First-principles data

HISS predicts that Ga4Zn2Ag5 (P-1, no. 2) has a density of states N(E) averaged over approximately E_F ± 0.4 eV of 0.221 states/eV per atom. r²SCAN gives the (010) In4Pd2YLa surface (Amm2, no. 38) (film 4.6 angstroms in thickness) a γ_surf of 1.04 J m⁻². HISS+SOC predicts that Sr2OTe (Cmcm, no. 63) has a calculated direct gap E_g,dir of 2.544 eV. HSE06 predicts that the (010) ordered In0.2Ga0.8As surface (Cm, no. 8) (film 6.1 angstroms in thickness) has an ionization energy of 5.39 eV. r²SCAN gives a neutral copper antisite on the aluminum site (site 5 of 5) in Al5Cu5Ag2 (P3m1, no. 156) (periodic cell with 48 atoms) an average outward breathing displacement of the defect's nearest neighbours of -0.021 angstrom and a maximum displacement of a host atom from its unrelaxed position of 0.053 angstrom. PBEsol predicts that the (11-20) Pd2Te3 surface (R-3m, no. 166) (film 8.1 angstroms in thickness) has a vacuum work function of 4.69 eV. HSE03 predicts that the (010) Ga4BNP4 surface (Cm, no. 8) (film 5.4 angstroms in thickness) (remark: doubtful: it includes the strain energy of another functional's geometry) has a γ_surf of 0.77 J m⁻². HISS+SOC predicts that V2Se (P4/nmm, no. 129) has a calculated E_gap of 0.00 eV. EAM (force field) predicts that Zr2AuAl2 (P4/mbm) has an elastic stiffness c11 of 53.61 GPa, an elastic stiffness c12 of 146.0 GPa, an elastic stiffness c13 of 97.54 GPa, an elastic stiffness c33 of 107.5 GPa and an elastic stiffness c44 of 28.40 GPa. r2SCAN+SOC predicts that the (100) AuCuCs2Cl6 surface (I4/mmm, no. 139) (film 3.6 angstroms in thickness) has a γ_surf of 0.18 J m⁻². HSE06 predicts that a neutral mercury vacancy in Ga2HgS2Se2 (P1, no. 1) (periodic cell with 35 atoms) has an average outward breathing displacement of the defect's nearest neighbours of -0.406 angstrom and a maximum displacement of a host atom from its unrelaxed position of 0.985 angstrom. HSE06 gives germanium at the phosphorus position in thallous phosphate (Tl3PO4) (P6_3, no. 173) (substituted fraction x = 1/4) a calculated largest energy gap near the Fermi level of 3.253 eV and a calculated HOMO-LUMO energy gap ΔE_HL of 0.000 eV. optB86b-vdW predicts that Rh3Ti2Mg (P4/mmm, no. 123) has a density of states N(E) averaged over approximately E_F ± 0.4 eV of 0.808 states/eV per atom. PBEsol predicts that the (110) CaC2-type cerium dicarbide surface (film 7.9 angstroms in thickness) (remark: doubtful: the average over energy may be far from the value at the Fermi level itself, and can even change the other way) has a density of states N(E) averaged over approximately E_F ± 0.2 eV of 1.761 states/eV per atom. optPBE-vdW gives indium at the palladium position (site 4 of 5) in Pd12Zr3Sc (P4/mmm, no. 123) (substituted fraction x = 1/24) (remark: doubtful: it includes the strain energy of another functional's geometry) a ΔE_sub of 1.83 eV. SG4 gives MoHf4C3N2 (R-3m, no. 166) a density of states N(E) averaged over approximately E_F ± 0.4 eV of 0.254 states/eV per atom.